Q: What does DFT-LDA give for SnSi2 (P6/mmm) (remark: doubtful: it relaxed to a cell whose proportions differ from the given one's by over 8%)?
A: The formation energy from the elements is 0.38 eV per atom.

Task: estimate the DFT (PBEsol) result for TaSiGe2 (R3m).
Answer: formation energy from the elements 0.63 eV per atom

Q: What does DFT (PBE) give for trigonal ZrSiC2 (P3m1, no. 156) (P3m1-type order, 12% pairs of dissimilar atoms)?
A: The formation energy from the elements is -0.10 eV per atom.

Q: What does DFT-LDA give for high quartz (SiO2) (remark: doubtful: it includes the strain energy of another functional's geometry)?
A: The formation energy from the elements is -3.21 eV per atom.
When SiO2 (α-quartz, P3121) is measured, the formation enthalpy is -911 kJ/mol (298 K).

Task: estimate the SevenNet-0 (machine-learned potential) result for trigonal MgCuNi (P3m1, no. 156).
Answer: formation energy from the elements 0.07 eV per atom

Q: What does PET-OMat-S+D3(BJ) (machine-learned potential) give for tetragonal Hg4TeSe2S (P-42m, no. 111)?
A: The formation energy from the elements is -0.14 eV per atom.

Q: What does rev-vdW-DF2 give for rhombohedral GeSn2C2 (R3m, no. 160)?
A: The formation energy from the elements is 0.65 eV per atom.

Task: estimate the r2SCAN meta-GGA result for hexagonal La2O3.
Answer: formation energy from the elements -3.76 eV per atom
When it is measured, the formation enthalpy is -428.7 kcal/mol (hexagonal, 298.15 K).

Task: estimate the SevenNet-l3i5 (machine-learned potential) result for monoclinic NaO3Cl (P2_1/m, no. 11) (remark: doubtful: it relaxed to a cell whose proportions differ from the given one's by over 8%).
Answer: formation energy from the elements -0.67 eV per atom
As measured, NaO3Cl (cubic, P213) has a formation enthalpy of -365.8 kJ/mol.

Task: estimate the DFT-LDA result for Co5PtNi4 (P3m1) (remark: doubtful: it includes the strain energy of another functional's geometry).
Answer: formation energy from the elements 0.06 eV per atom

Task: estimate the DFT (PBEsol) result for trigonal PbSi7C8 (P3m1, no. 156).
Answer: formation energy from the elements 0.06 eV per atom

Q: What does DFT (PBE) give for rhombohedral NbSiC2 (R3m, no. 160)?
A: The formation energy from the elements is 0.09 eV per atom.

Q: What does r2SCAN meta-GGA give for monoclinic PtSnS2Te2 (Cm, no. 8) (remark: doubtful: it includes the strain energy of another functional's geometry)?
A: The formation energy from the elements is -0.34 eV per atom.

Q: What does rev-vdW-DF2 give for hexagonal ordered W0.5Mo0.5S2 (P-6m2, no. 187)?
A: The formation energy from the elements is -1.00 eV per atom.

Q: What does SevenNet-0 (machine-learned potential) give for orthorhombic ordered GeS0.5Se0.5 (Pmc2_1, no. 26) (remark: doubtful: it includes the strain energy of another functional's geometry)?
A: The formation energy from the elements is -0.25 eV per atom.

Task: estimate the DFT (PBEsol) result for rhombohedral Al3YO6 (R3, no. 146).
Answer: formation energy from the elements -3.15 eV per atom

Q: What does DFT (PBE) give for tetragonal WVO5 (I4mm, no. 107)?
A: The formation energy from the elements is -2.12 eV per atom.

Task: estimate the MS2 result for tetragonal HfO2 (remark: doubtful: it includes the strain energy of another functional's geometry).
Answer: formation energy from the elements -3.68 eV per atom
Experiment gives HfO2 (phase not stated) a formation enthalpy of -1113.7 kJ/mol.

Task: estimate the PET-OMat-S (machine-learned potential) result for monoclinic Al8MoCr (C2/m, no. 12).
Answer: formation energy from the elements -0.16 eV per atom

Task: estimate the PBE+D3(BJ) result for trigonal PtSnS2Se2 (P-3m1, no. 164).
Answer: formation energy from the elements -0.44 eV per atom

Q: What does SevenNet-0 (machine-learned potential) give for Li2NbTaO6 (R3)?
A: The formation energy from the elements is -2.60 eV per atom.

Task: estimate the DFT (PBE) result for orthorhombic HfSi2O6 (C222, no. 21) (remark: doubtful: it includes the strain energy of another functional's geometry).
Answer: formation energy from the elements -2.93 eV per atom

Q: What does PBE+U give for TlCdFeF6 (P-31c)?
A: The formation energy from the elements is -2.42 eV per atom.

Task: estimate the DFT (PBE) result for monoclinic Ta3SbSe10 (Pm, no. 6).
Answer: formation energy from the elements -0.36 eV per atom

Q: What does r2SCAN meta-GGA give for trigonal Nb2TaHfN4 (P3m1, no. 156) (P3m1-type order, 10% pairs of dissimilar atoms)?
A: The formation energy from the elements is -1.41 eV per atom.

Q: What does DFT (PBEsol) give for trigonal ordered ZnSe0.5Te0.5 (P3m1, no. 156) (remark: doubtful: it includes the strain energy of another functional's geometry)?
A: The formation energy from the elements is -0.49 eV per atom.

Q: What does PET-OMAD-S (machine-learned potential) give for orthorhombic GaAu6Sb (Pmm2, no. 25) (remark: doubtful: it relaxed to a cell whose proportions differ from the given one's by over 8%)?
A: The formation energy from the elements is -0.02 eV per atom.

Task: estimate the TPSS result for tetragonal TaBaPO2 (P4/mmm, no. 123).
Answer: formation energy from the elements -1.98 eV per atom

Task: estimate the DFT (PBE) result for KLaTi2O6 (Amm2).
Answer: formation energy from the elements -3.07 eV per atom

Q: What does DFT-LDA give for orthorhombic ScSbSe3 (Pnma, no. 62)?
A: The formation energy from the elements is -0.96 eV per atom.

Task: estimate the DFT (PBEsol) result for tetragonal GaAuMo2 (P4/mmm, no. 123).
Answer: formation energy from the elements 0.12 eV per atom

Q: What does DFT (PBE) give for a two-dimensional crystal of PbO?
A: The formation energy from the elements is -1.09 eV per atom.